DFT results

## free-standing β-Ga2O3 (001) slab (C2/m phase) with 6 cation layers, hkl for a 12.2 × 3.0 × 5.8 Å cell, 2×1 in-plane cell, +2 HCl per face per 37 Å²
r²SCAN on r²SCAN+rVV10 geometries results
remark: not checked against measurements; sensitive to the arrangement of H
magnitude of the difference between its faces' vacuum levels: 0.00 eV

## reaction Co(Me-amd)* → Co(CH3NC(CH3)NCH2)* + H* on Co(0001), Me-amd: N,N'-dimethylacetamidinate
rev-vdW-DF2 results
remark: this method puts whole depositions too far uphill
reaction energy (each species adsorbed separately): -0.33 eV

## rutile TiO2 with 2 Sc for Ti and 1 O vacancy in 8 formula units, lowest arrangement found, (101) film clamped to the lattice of MoO2, space group P1
DFT-PBEsol results
remark: not checked against measurements
strain energy relative to the stress-free cell: 30.5 meV per formula unit
mean in-plane stress (positive if tensile): 5.3 GPa
strain imposed on the film's plane through the basal lattice constant (positive if tensile): 4.28 %
strain imposed on the film's plane through lattice constant c (positive if tensile): -8.86 %

## the aqueous cleavage of the Si-N bond of Si(NH2)2(OH)-NHSiH3 (a cluster model of silicon nitride) by water (helped by H2PO4⁻), 3 further explicit waters, etchant at 1 mol/L, an alternative to the lowest path found, associative path
LC-ωPBE-D3(BJ)/SMD//B3LYP-D4 results
remark: this method missed its lab check; ωB97M-V's Si-N barriers are far below those from measured etch rates
Gibbs energy barrier at 25 °C (largest rise from the reactants or any minimum reached first): 37.0 kJ/mol